Computed values

BiNa$_3$O$_4$ [P2/c, no. 13] by r²SCAN → density 5.48 g/cm^3, signed distance to the hull of all other phases (positive above) -73 meV per atom, cohesion energy 3.64 eV atom⁻¹
ordered CdTe$_{0.75}$Se$_{0.25}$ [Pmm2, no. 25] by r²SCAN+rVV10 → density 5.74 g/cm^3, signed distance to the hull of all other phases (positive above) 8 meV per atom, cohesion energy 2.50 eV atom⁻¹
spinel Si$_3$N$_4$ by r²SCAN → density 4.03 g/cm^3, signed distance to the hull of all other phases (positive above) 161 meV per atom, cohesion energy 5.86 eV atom⁻¹ [experiment: density = 4 g/cm³ (γ); Si3N4 (hexagonal): cohesive energy = 5.93 eV per atom (atomization energy from thermochemical data at 298 K)]
Ti$_8$PtGe$_{16}$O$_{47}$ [P1, no. 1] by HSE06 → density 4.44 g/cm^3
FeLiAs$_2$O$_7$ [C2, no. 5] by r²SCAN+U → density 4.19 g/cm^3, signed distance to the hull of all other phases (positive above) -17 meV per atom
Be$_2$ZnO$_3$ [Cmc2$_1$, no. 36] by r²SCAN → density 4.44 g/cm^3, signed distance to the hull of all other phases (positive above) 21 meV per atom, cohesion energy 5.44 eV atom⁻¹
MnLiPO$_4$ [Cmcm, no. 63] by r²SCAN → density 3.58 g/cm^3, signed distance to the hull of all other phases (positive above) 16 meV per atom, cohesion energy 5.21 eV atom⁻¹ [experiment: MnLiPO4 (Pnma): density = 3.4 g/cm³ (theoretical (crystallographic) density)]
Au$_2$Co$_3$Ta$_4$ [I4/mmm, no. 139] by r²SCAN → density 15.57 g/cm^3, signed distance to the hull of all other phases (positive above) 114 meV per atom, cohesion energy 5.93 eV atom⁻¹, N(E$_F$) 0.83 per eV per atom